{"compound": "trigonal Ag3Au2La4 (10-10) surface", "space_group": "P-3m1", "system": "slab thickness = 8.8 Å", "method": "DFT-PBEsol", "density of states within about 0.2 eV of the Fermi level [states/eV per atom]": 0.829}
{"compound": "Bi3NbO7", "space_group": "C2221", "system": "neutral O vacancy (site 3 of 5), 44-atom cell", "method": "DFT-r2SCAN", "mean outward shift of the defect site's first shell of neighbours [Å]": -0.032, "largest shift of a host atom [Å]": 0.193}
{"compound": "hexagonal Cu2Ti (10-10) surface", "space_group": "P6/mmm", "system": "slab thickness = 14.5 Å", "method": "mTASK", "density of states within about 0.2 eV of the Fermi level [states/eV per atom]": 0.664}
{"compound": "Sc4PdGa3", "space_group": "Pmm2", "method": "DFT-HSE06", "density of states within about 0.4 eV of the Fermi level [states/eV per atom]": 0.520}
{"compound": "Au2Cu4Sn3Bi3", "space_group": "P3m1", "system": "Pt substituting for Au (next to 6 Bi and 2 Cu), 1 in 6", "method": "DFT-r2SCAN", "remark": "doubtful", "substitution energy [eV]": -0.72}
{"compound": "tetragonal Mg2Sn2Sr", "space_group": "P4/nmm", "method": "HISS+SOC", "density of states within about 0.2 eV of the Fermi level [states/eV per atom]": 0.117}
{"compound": "tetragonal Pb4SSe2Te (110) surface", "space_group": "P4/mmm", "system": "slab thickness = 9.2 Å", "method": "DFT-HSE06", "calculated band gap [eV]": 0.91}
{"compound": "tetragonal B2CaCo2N (100) surface", "space_group": "I4/mmm", "system": "slab thickness = 6.9 Å", "method": "r2SCAN+rVV10", "density of states within about 0.2 eV of the Fermi level [states/eV per atom]": 0.340, "largest spin moment on one atom [μB]": 1.419}
{"compound": "orthorhombic Al2GaLaPd (100) surface", "space_group": "Imm2", "system": "slab thickness = 8.6 Å", "method": "HSE12s+SOC", "work function [eV]": 3.86}
{"compound": "tetragonal CGe4Si", "space_group": "I-4m2", "method": "DFT-r2SCAN", "lattice constant a [Å]": 3.715, "lattice constant c [Å]": 15.96}
{"compound": "La3RhPt2In3", "space_group": "P-62m", "method": "DFT-PBEsol", "formation energy [eV per atom]": -0.90}
{"compound": "orthorhombic HgO6PdRh2", "space_group": "Cmmm", "system": "phosphorus dopant on an oxygen site (2-fold site), site fraction 1/18", "method": "r2SCAN+D3(BJ)", "density of states within about 0.4 eV of the Fermi level [states/eV per atom]": 0.614}
{"compound": "cubic AsPdS", "space_group": "P213", "system": "phosphorus dopant on a sulfur site, site fraction 1/8", "method": "mBEEF", "density of states within about 0.4 eV of the Fermi level [states/eV per atom]": 0.413}
{"compound": "GeSe2", "space_group": "I-42d", "system": "C substituting for Ge, 1 in 10", "method": "DFT-PBEsol", "calculated widest gap near the Fermi level [eV]": 1.296, "calculated gap between filled and empty levels [eV]": 1.296, "measured": "undoped GeSe2 (amorphous): optical gap = 2.2 eV (optical absorption)"}
{"compound": "La2W3O12", "space_group": "C2/c", "method": "DFT-HSE06", "formation energy [eV per atom]": -2.69, "measured": "formation enthalpy = -4540 kJ/mol"}
{"compound": "cubic CoF6Rb2", "space_group": "Fm-3m", "method": "WC", "remark": "doubtful: the run may have ended in a false, metastable or unconverged electronic or spin state", "largest spin moment on one atom [μB]": 3.229}